Simulation summary

InGaZnO4 quenched into the amorphous state at 270 K ps⁻¹, Zn atom (bonded to 5 O at 2.02 to 2.21 Å), pristine structure from quench run 3 by HSE06 on r²SCAN geometries (remark: such values missed their lab check; a learned potential made the glass) -> nuclear quadrupole coupling constant C_Q of ⁶⁷Zn 18.4 MHz